We ran r2SCAN meta-GGA on trigonal Ba8Nb7O24 [P3m1] and found that its formation energy is -3.14 eV per atom.

When trigonal Ni2Al6O11 [P-3] is calculated with r²SCAN+U, the formation energy is -2.90 eV per atom.

We ran r²SCAN+rVV10 on NiGaSbS4 [P3m1] and found that its formation energy is -0.51 eV per atom.

We ran r²SCAN+rVV10 on Zn5CN2 [P2221] and found that its formation energy is -0.05 eV per atom.

We ran r2SCAN meta-GGA on tetragonal Pd7RhSe8 [P-4] and found that its formation energy is -0.35 eV per atom.

We ran r²SCANh on alpha-Sr2CrO4 [I4/mmm] and found that its formation energy is -2.79 eV per atom.

We ran r²SCAN+U+rVV10 on CoWO4(CO2) [Pc] and found that its formation energy is -1.74 eV per atom.

When triclinic AgTaSb2Te6 [P-1] is calculated with r²SCAN+rVV10, the formation energy is -0.16 eV per atom.

We ran r²SCAN+rVV10 on orthorhombic PdGeAs2 [P2_12_12_1] and found that its formation energy is -0.26 eV per atom.

When orthorhombic Mo4B [Cmcm] is calculated with r2SCAN meta-GGA, the formation energy is -0.09 eV per atom.

We ran r2SCAN meta-GGA on Mg3RuO5 [Cc] and found that its formation energy is -2.28 eV per atom.

When Ba2SnMo2N4 [P-1] is calculated with r2SCAN meta-GGA, the formation energy is -0.74 eV per atom.